According to DFT-r2SCAN, tetragonal PrRu2P2 (I4/mmm, no. 139) has a rms displacement at 298 K (Pr, c) of 0.086 Å, a rms displacement at 298 K (Pr, perpendicular to c) of 0.089 Å, a rms displacement at 298 K (Ru, c) of 0.120 Å, a rms displacement at 298 K (Ru, perpendicular to c) of 0.054 Å, a rms displacement at 298 K (P, c) of 0.099 Å and a rms displacement at 298 K (P, perpendicular to c) of 0.078 Å.
At the DFT-r2SCAN level, A-type Tm2SiO5 shows a rms displacement at 298 K (O, a) of 0.083 Å, a rms displacement at 298 K (O, b) of 0.075 Å and a rms displacement at 298 K (O, c) of 0.082 Å.
According to DFT-r2SCAN, rhombohedral Sr4BiO6 (R-3c, no. 167) has a rms displacement at 298 K (Sr, c) of 0.087 Å, a rms displacement at 298 K (Sr, perpendicular to c) of 0.095 Å, a rms displacement at 298 K (Bi, c) of 0.063 Å, a rms displacement at 298 K (Bi, perpendicular to c) of 0.075 Å, a rms displacement at 298 K (O, c) of 0.100 Å and a rms displacement at 298 K (O, perpendicular to c) of 0.122 Å.
At the DFT-r2SCAN level, hexagonal PrCo(CN)6 (P63/mmc, no. 194) shows a rms displacement at 298 K (N, c) of 0.165 Å and a rms displacement at 298 K (N, perpendicular to c) of 0.191 Å.
At the r²SCAN+U level, rhombohedral Co2InSnO6 (R3, no. 146) shows a rms displacement at 298 K (O, c) of 0.075 Å and a rms displacement at 298 K (O, perpendicular to c) of 0.068 Å.
At the DFT-r2SCAN level, Ca3AlP3 (Cmce) shows a rms displacement at 298 K (Ca, a) of 0.104 Å, a rms displacement at 298 K (Ca, b) of 0.111 Å, a rms displacement at 298 K (Ca, c) of 0.100 Å, a rms displacement at 298 K (Al, a) of 0.089 Å, a rms displacement at 298 K (Al, b) of 0.087 Å and a rms displacement at 298 K (Al, c) of 0.091 Å.
At the DFT-r2SCAN level, Sr5Ga6O14 (P21/c) shows a rms displacement at 298 K (O, a) of 0.105 Å, a rms displacement at 298 K (O, b) of 0.100 Å and a rms displacement at 298 K (O, c) of 0.087 Å.
At the DFT-r2SCAN level, SrSiN2 (P21/c) shows a rms displacement at 298 K (Sr, a) of 0.092 Å, a rms displacement at 298 K (Sr, b) of 0.086 Å, a rms displacement at 298 K (Sr, c) of 0.092 Å, a rms displacement at 298 K (Si, a) of 0.072 Å, a rms displacement at 298 K (Si, b) of 0.070 Å and a rms displacement at 298 K (Si, c) of 0.066 Å.
At the r²SCAN+rVV10 level, tetragonal AgMn2InSe4 (I-42m, no. 121) shows a rms displacement at 298 K (Ag, c) of 0.192 Å, a rms displacement at 298 K (Ag, perpendicular to c) of 0.187 Å, a rms displacement at 298 K (Mn, c) of 0.140 Å, a rms displacement at 298 K (Mn, perpendicular to c) of 0.140 Å, a rms displacement at 298 K (In, c) of 0.127 Å and a rms displacement at 298 K (In, perpendicular to c) of 0.134 Å.
According to DFT-r2SCAN, orthorhombic Cr2NiB2 (Immm, no. 71) has a rms displacement at 298 K (B, a) of 0.060 Å, a rms displacement at 298 K (B, b) of 0.063 Å and a rms displacement at 298 K (B, c) of 0.076 Å.
According to r²SCAN+U, triclinic MgMo2O2(PO4)2 (P-1, no. 2) has a rms displacement at 298 K (Mg, a) of 0.081 Å, a rms displacement at 298 K (Mg, b) of 0.062 Å, a rms displacement at 298 K (Mg, c) of 0.082 Å, a rms displacement at 298 K (Mo, a) of 0.066 Å, a rms displacement at 298 K (Mo, b) of 0.058 Å and a rms displacement at 298 K (Mo, c) of 0.056 Å.
According to DFT-r2SCAN, LiNdP4O12 (C2/c) has a rms displacement at 298 K (P, a) of 0.078 Å, a rms displacement at 298 K (P, b) of 0.077 Å, a rms displacement at 298 K (P, c) of 0.082 Å, a rms displacement at 298 K (O, a) of 0.104 Å, a rms displacement at 298 K (O, b) of 0.100 Å and a rms displacement at 298 K (O, c) of 0.103 Å.